compound  space group  case  functional  remark  result
alpha-Al2O3  R-3c  Cl on O's site next to a vacancy of O, charge +1, atom: Al with 3 O at 1.79 to 2.10 Å and 1 Cl at 2.19 Å, 1.4 Å from the defect  r2SCAN ΔSCF  such values missed their lab check, which had only other elements  core-level Al 2p binding-energy shift (relative to the perfect crystal) -0.17 eV; initial-state part of the Al 2p shift (relative to the perfect crystal) 0.45 eV; final-state (screening) part of the Al 2p shift (relative to the perfect crystal) -0.62 eV
AlN  -  nitrogen-site vacancy adjacent to the hydrogen interstitial, charge +2, atom: Al with 3 N at 1.83 to 1.84 Å, 2.0 Å from the defect  r2SCAN ΔSCF  such values missed their lab check, which had only other elements; the H fills the vacancy  core-level Al 2p binding-energy shift (relative to the perfect crystal) 1.62 eV; initial-state part of the Al 2p shift (relative to the perfect crystal) 1.69 eV; final-state (screening) part of the Al 2p shift (relative to the perfect crystal) -0.07 eV
HfZrO4  Pc  aluminum-on-hafnium substitution adjacent to an oxygen-site vacancy, polar orthorhombic phase, Hf and Zr in alternate (001) planes, charge -1, on the O site with 2 Hf at 2.13 to 2.25 Å and 2 Zr at 2.13 to 2.26 Å, atom: Al with 6 O at 1.90 to 2.15 Å, part of the defect  HSE06 ΔSCF on r2SCAN geometries  such values missed their lab check, which had only other elements  core-level Al 2p binding-energy shift (relative to Al on Hf's site at charge -1) -0.31 eV
Al2O3 on (0001)-oriented Al0.25Ga0.75N  -  Al atom (bonded to 3 O at 1.75 to 1.83 Å and 1 Al at 2.54 Å; 1.5 Å from the defect's centre; 3.1 Å into the amorphous Al2O3 from the interface at the N face (000-1) of Al0.25Ga0.75N) at an O vacancy (charge 0; 2.9 Å into the amorphous Al2O3 from the interface at the N face (000-1) of Al0.25Ga0.75N) in a stack  HSE06 ΔSCF  atoms' shifts narrowly missed their lab check; one small model of the interface; the glass has partly ordered; the frozen core made Al's shifts 12% off in test molecules; includes this model's interface dipole  core-level Al 2p binding-energy shift (relative to the mean line inside the Al0.25Ga0.75N without the defect) 0.20 eV
amorphous SiO2 with an amorphous Al2O3 overlayer  -  Al atom (bonded to 1 H at 1.68 Å and 4 O at 1.79 to 1.96 Å; bonded to the added H; 1.6 Å into the amorphous Al2O3 from the interface) at interstitial H (charge -1; 2.2 Å into the amorphous Al2O3 from the interface) in a stack  HSE06 ΔSCF  atoms' shifts narrowly missed their lab check; one small model of the interface; includes a wider rearrangement of the stack; the frozen core made Al's shifts 12% off in test molecules  core-level Al 2p binding-energy shift (relative to the mean line inside the amorphous Al2O3 without the defect) -0.18 eV
amorphous InGaZn4O7 with an amorphous Al2O3 overlayer  -  Al atom (bonded to 3 O at 1.72 to 1.77 Å and 1 F at 1.84 Å; bonded to the added F; 0.4 Å into the amorphous InGaZn4O7 from the interface) at an O vacancy with added 2 F (charge 0; 0.9 Å into the amorphous Al2O3 from the interface) in a stack  r2SCAN ΔSCF on HSE06 geometries  atoms' shifts narrowly missed their lab check; one small model of the interface; the frozen core made Al's shifts 12% off in test molecules  core-level Al 2p binding-energy shift (relative to the same atom without the defect) 0.78 eV
amorphous Si3N4 with an amorphous Al2O3 overlayer  -  Al atom (bonded to 5 O at 1.77 to 1.93 Å; 1.4 Å into the amorphous Al2O3 from the interface) in a stack  r2SCAN ΔSCF on HSE06 geometries  atoms' shifts narrowly missed their lab check; one small model of the interface; the frozen core made Al's shifts 12% off in test molecules  core-level Al 2p binding-energy shift (relative to the mean line inside the amorphous Al2O3) -0.67 eV
Al2O3 (amorphous) contacted on both sides by TiN(001)  -  Al atom (bonded to 6 O at 1.84 to 2.18 Å; 4.1 Å into the amorphous Al2O3 from the electrode's outer plane) in a stack  r2SCAN ΔSCF  atoms' shifts narrowly missed their lab check; one small model of the interface; the stack has a lower, rebuilt form; the shift's zero is unsure by a few tenths of an eV; the frozen core made Al's shifts 12% off in test molecules  core-level Al 2p binding-energy shift (relative to the mean line 3 to 5.5 Å from the metal in the amorphous Al2O3) 0.44 eV
Al2O3-covered, arsenic-terminated In0.5Ga0.5As(001)  -  Al atom (bonded to 6 O at 1.86 to 2.15 Å; 3.0 Å into the amorphous Al2O3 from the interface) in a stack  r2SCAN ΔSCF on HSE06 geometries  atoms' shifts narrowly missed their lab check; one small model of the interface; the alloy is an ordered stand-in; the frozen core made Al's shifts 12% off in test molecules  core-level Al 2p binding-energy shift (relative to the mean line inside the amorphous Al2O3) -0.17 eV
Al2O3 on (001)-oriented Ge  -  Al atom (bonded to 5 O at 1.80 to 1.90 Å; 3.2 Å into the amorphous Al2O3 from the interface) in a stack  r2SCAN ΔSCF on HSE06 geometries  atoms' shifts narrowly missed their lab check; one small model of the interface; the frozen core made Al's shifts 12% off in test molecules  core-level Al 2p binding-energy shift (relative to the mean line inside the amorphous Al2O3) -0.18 eV
amorphous Al2O3 on amorphous InGaZnO4  -  Al atom (bonded to 1 F at 1.73 Å and 3 O at 1.74 to 1.75 Å; bonded to the added F; 3.7 Å into the amorphous Al2O3 from the interface) at an O vacancy with added F (charge +1; 2.3 Å into the amorphous Al2O3 from the interface) in a stack  HSE06 ΔSCF  atoms' shifts narrowly missed their lab check; one small model of the interface; the frozen core made Al's shifts 12% off in test molecules  core-level Al 2p binding-energy shift (relative to the mean line inside the amorphous Al2O3 without the defect) 0.28 eV